| compound | space group | case | theory | result | lab value |
|---|---|---|---|---|---|
| CuO (cupric oxide) | P63mc | - | DFT (PBEsol) | theoretical density 5.995 g/cc; ⟨dNN⟩ 1.898 angstrom; cell parameter a 3.084 angstrom; c lattice constant 5.349 angstrom; average distance from the Cu site to its 4 nearest neighbors 1.931 angstrom | CuO (monoclinic, C2/c): density 6.4 g/cm³ (298 K) |
| PtCo2GaAl2 | Cmmm | - | DFT (PBE) | theoretical density 9.380 g/cc; ⟨dNN⟩ 2.509 angstrom; cell parameter a 4.024 angstrom; lattice parameter b 11.86 angstrom; c lattice constant 3.240 angstrom; average distance from the Co site to its 14 nearest neighbors 2.727 angstrom | - |
| Mg2HgO3 | Immm | - | DFT (PBE) | theoretical density 7.066 g/cc; ⟨dNN⟩ 2.125 angstrom; cell parameter a 3.170 angstrom; lattice parameter b 4.513 angstrom; c lattice constant 9.763 angstrom; average distance from the Hg site to its 6 nearest neighbors 2.401 angstrom | - |
| ScGaO3 | I4/mcm | - | DFT (PBEsol) | theoretical density 5.269 g/cc; ⟨dNN⟩ 1.965 angstrom; cell parameter a 5.293 angstrom; c lattice constant 7.321 angstrom; average distance from the Ga site to its 6 nearest neighbors 1.931 angstrom | - |
| Ge3HfF10 | Pmmm | - | DFT (PBE) | theoretical density 5.572 g/cc; ⟨dNN⟩ 2.259 angstrom; cell parameter a 3.695 angstrom; lattice parameter b 6.538 angstrom; c lattice constant 7.234 angstrom; average distance from the Ge site to its first coordination shell 2.586 angstrom | - |
| CdSiTe2 | P-6m2 | - | rev-vdW-DF2 | theoretical density 5.222 g/cc; ⟨dNN⟩ 2.721 angstrom; cell parameter a 4.709 angstrom; c lattice constant 13.11 angstrom; average distance from the Te site to its first coordination shell 2.828 angstrom | - |
| MnFeCoNi | Amm2 | - | DFT (PBE) | theoretical density 7.974 g/cc; ⟨dNN⟩ 2.465 angstrom; cell parameter a 4.110 angstrom; lattice parameter b 5.621 angstrom; c lattice constant 8.236 angstrom; average distance from the Ni site to its 14 nearest neighbors 2.663 angstrom | - |
| zinc blende Si0.5Ge0.5 | - | +3.6% isotropic strain within the (110) plane | DFT (PBEsol) | theoretical density 3.721 g/cc; ⟨dNN⟩ 2.423 angstrom; d_min(Si–first shell) 2.423 angstrom; maximum distance from Si to its first-shell neighbors 2.467 angstrom; strain along the (110) plane normal -1.386 % | - |